Simulation summary

When Ta<sub>2</sub>W<sub>4</sub>Mo (No. 166) (uniaxially strained by +1.6% along [0001]) is calculated with PET-MAD-S 1.6 (machine-learned potential) (remark: without LO-TO splitting), the highest Γ-point phonon frequency is 206 cm⁻¹. We ran rVV10 on H2Hg2O3 (P-3m1) (on the lattice of H2Cd2O3) and found that its frequency of the lowest Γ-point optical mode (negative values denote imaginary frequencies) is -222.8 cm⁻¹. When AuCu I (+2% strain along [110], no Poisson relaxation) is calculated with TPSS, the N(E) within ~0.2 eV of E<sub>F</sub> is 0.305 states/eV per atom, the Fermi-surface average of v<sub>F</sub> is 9.528 10⁵ m/s, the E<sub>strain</sub> is 2.217 meV atom⁻¹ and the uniaxial tensile stress (negative in compression) is 3.922 GPa. When Sn3Ge4C (P3m1) (at 1.5 GPa) is calculated with DFT (PBEsol), the N(E) within ~0.2 eV of E<sub>F</sub> is 0.132 states/eV per atom. When HfIn<sub>3</sub>N<sub>4</sub> (No. 221) is calculated with r2SCAN meta-GGA, the N(E) within ~0.4 eV of E<sub>F</sub> is 0.255 states/eV per atom, the Voigt–Reuss–Hill shear modulus is 71.10 GPa, the Hill Young's modulus E<sub>H</sub> is 189.4 GPa, the frequency of the highest optical mode at Γ in the computed cell is 483.9 cm⁻¹, the enthalpy of mixing ΔH<sub>mix</sub> from the Fm-3m end members HfN and InN is 155.8 meV atom⁻¹ and the Hill-averaged Poisson ratio is 0.332. When Nb<sub>4</sub>CuSn (No. 97) is calculated with AM05 (remark: doubtful: it includes the strain energy of another functional's geometry), the heat of formation is 0.05 eV per atom. We ran M11 on K<sub>2</sub>HgSiSe<sub>4</sub> (No. 121) and found that its theoretical smallest valence-to-conduction band gap at the same k-point is 7.188 eV. When Ti5WSb2 (P-4m2) is calculated with PET-OMat-S (machine-learned potential), the C44 is 35.89 GPa and the Hill-averaged Poisson ratio is 0.326. We ran r2SCAN meta-GGA on Pt<sub>2</sub>AuMg<sub>3</sub> (No. 123) (external pressure of 3 GPa) and found that its cell parameter a is 3.020 angstrom, its lattice parameter c is 10.34 angstrom, its crystallographic density D<sub>x</sub> is 11.62 g/cc, its mean NN distance is 2.723 angstrom and its average distance from the Mg site to its 12 nearest neighbors is 2.836 angstrom. When HfNi2Si3 (P-4m2) is calculated with SevenNet-l3i5 (machine-learned potential), the Voigt–Reuss–Hill shear modulus is 34.17 GPa, the Hill Young's modulus E<sub>H</sub> is 95.59 GPa, the C11 is 211.9 GPa, the C12 is 143.4 GPa, the C13 is 130.8 GPa and the C33 is 188.0 GPa. We ran r2SCAN meta-GGA on SrAg<sub>5</sub> (No. 216) (same cell size and shape as CaAg<sub>5</sub>) and found that its N(E) within ~0.2 eV of E<sub>F</sub> is 0.468 states/eV per atom. When LaAuCdGe<sub>2</sub> (No. 119) is calculated with DFT (PBEsol), the N(E) within ~0.2 eV of E<sub>F</sub> is 0.501 states/eV per atom, the C11 is 135.8 GPa, the C12 is 49.64 GPa, the C13 is 76.07 GPa, the C33 is 110.6 GPa and the C44 is -2.77 GPa. We ran PET-OMat-S (machine-learned potential) on ZnAlSbTe (No. 160) (uniaxially strained by +1% along [1-100]) and found that its atomic volume is 30.1 Å3/atom. We ran MACE-MPA-0+D3(BJ) (machine-learned potential) on SrCaSb (No. 139) (external pressure of 2 GPa) (remark: without LO-TO splitting) and found that its highest Γ-point phonon frequency is 222 cm⁻¹. We ran DFT (PBEsol) on In<sub>4</sub>GaP<sub>4</sub>As (No. 119) (external pressure of 2 GPa) and found that its theoretical smallest valence-to-conduction band gap at the same k-point is 0.571 eV. When NaScAg<sub>2</sub>Cl<sub>6</sub> (No. 146) (+1.5% (0001) biaxial strain, out-of-plane dimension fixed) is calculated with PET-OMAD-S (machine-learned potential), the E<sub>strain</sub> is 2.414 meV atom⁻¹ and the average in-plane normal stress (+ tensile, − compressive) is 1.072 GPa. We ran r2SCAN+SOC on V<sub>5</sub>RhGa<sub>2</sub> (No. 115) and found that its N(E) within ~0.2 eV of E<sub>F</sub> is 0.535 states/eV per atom. When TiTaMo<sub>3</sub> (No. 42) is calculated with HISS, the theoretical electronic band gap is 0.00 eV. We ran AM05 on LiAgCl<sub>2</sub> (No. 115) and found that its bulk modulus K is 27 GPa. When MoO<sub>2</sub>Br<sub>2</sub> (molybdenum dioxydibromide) (No. 9) is calculated with B1WC, the theoretical smallest valence-to-conduction band gap at the same k-point is 2.238 eV. When ordered GaP<sub>0.2</sub>Sb<sub>0.8</sub> (No. 160) (same cell size and shape as In<sub>5</sub>PSb<sub>4</sub>) is calculated with HSE06 hybrid DFT, the theoretical electronic band gap is 0.00 eV. When SrSnC (No. 129) is calculated with r2SCAN meta-GGA (remark: doubtful), the 300 K lattice-scattering resistivity in the basal plane is 41.36 μΩ·cm, the 300 K lattice-scattering resistivity along c is 43.57 μΩ·cm, the electron-phonon coupling constant λ is 0.169 and the average distance an electron travels between collisions at 300 K is 11.27 nm. We ran DFT (PBEsol) on Al2CO (I-42d) and found that its heat of formation is -1.25 eV per atom. When MgYAlSn<sub>2</sub> (No. 156) is calculated with r2SCAN meta-GGA, the atomic volume is 26.2 Å3/atom.